DFT results

| crystal | case | functional | remark | result |
|---|---|---|---|---|
| amorphous In-Zn oxide (In:Zn = 1:3) | Zn atom (bonded to 4 O at 1.90 to 2.06 Å), defect-free, quenched sample 1 | LAK on r2SCAN geometries | such values missed their lab check; a learned potential made the glass | nuclear quadrupole coupling constant C_Q of ⁶⁷Zn 26.9 MHz |
| clean Ru(0001) | C atom (bonded to 3 H and Si; C-Si 1.89 Å) of intact adsorbed SiHMe3, surface coverage 0.99 nm⁻² | r2SCAN ΔSCF on r2SCAN+rVV10 geometries | its lab check passed, but had no case like this; at best metastable, as a reacted form is lower | C 1s binding energy (referenced to the Fermi level, calibrated to one measured line) 283.50 eV |
| gaseous MoCp(OMe)2⁺ | singlet, cation of: (cyclopentadienyl)dimethoxomolybdenum | ωB97X-D3(BJ) | - | center-to-ligand d_min(Mo–C) 2.257 Å; max. central atom-ligand distance d(Mo-C) 2.340 Å; distance from central Mo to ligand O 1.791 Å; smallest Cp–Mo–O bond angle 117 degrees; maximum Cp_cent–Mo–O angle 122 degrees; θ(O–Mo–O) 121 degrees |
| HfF4 + Si2H6 → HfHF3 + SiH3SiH2F (gas-phase ligand exchange) | - | ωB97M-V//ωB97X-D3(BJ) | not checked against measurements | heat of reaction ΔH at 298 K 94.9 kJ mol⁻¹; reaction Gibbs free energy (T = 100 °C, p = 1 bar) 84.9 kJ mol⁻¹; reaction Gibbs free energy (T = 200 °C, p = 1 bar) 82.4 kJ mol⁻¹; reaction Gibbs free energy (T = 300 °C, p = 1 bar) 80.0 kJ mol⁻¹; reaction Gibbs free energy (T = 400 °C, p = 1 bar) 77.5 kJ mol⁻¹ |
| bare, unpassivated NiSi(010) (space group No. 62, Pnma setting, b shortest) | Ru atom (in C10H10Ru; bonded to H and 9 C, and to Si of the surface) of reacted RuCp2 (rearranged), surface coverage 0.89 nm⁻² | r2SCAN ΔSCF on r2SCAN+rVV10 geometries | not checked against measurements; the thin slab distorts; the surface is metastable, as it has a lower form; other products may be lower; less sure for a transition metal in a compound | core-level Ru 3d5/2 binding-energy shift (relative to Ru bonded to 10 C in gaseous RuCp2, after adding the adsorbate-free surface's work function) 0.02 eV; initial-state part of the Ru 3d5/2 shift (relative to Ru bonded to 10 C in gaseous RuCp2, after adding the adsorbate-free surface's work function) 2.81 eV; final-state (screening) part of the Ru 3d5/2 shift (relative to Ru bonded to 10 C in gaseous RuCp2, after adding the adsorbate-free surface's work function) -2.79 eV |
| gaseous SbH2(OiPr)⁺ | doublet, cation of: dihydrido(isopropoxo)antimony | ωB97X-D3(BJ) | the ion is at best metastable | zero-point energy 3.055 eV |
| interstitial Pt in amorphous Ti42C17N41 | relaxed from the largest voids, site-averaged | RPBE on r2SCAN geometries | not checked against measurements; a learned potential made the glass; the glass settled further at some sites | incorporation energy with respect to bulk Pt 0.63 eV |
| amorphous In-Ga-Zn-O (In:Ga:Zn = 2:3:1) | O atom (bonded to 2 In and 1 Ga; 3.30 Å from the defect) at an O vacancy (charge 0; the missing O was bonded to 1 In and 3 Ga; nearest metals In at 1.8 Å, Ga at 2.0 Å, Ga at 2.3 Å, Ga at 2.3 Å and Zn at 3.5 Å) | LAK on r2SCAN geometries | such values missed their lab check; a learned potential made the glass | ¹⁷O quadrupole coupling constant (C_Q) 4.92 MHz |